Pt3Rh [R-3m], (11-20)-oriented surface, 8.2-Å-thick slab; DFT-PBEsol; specific surface energy 2.44 J m-2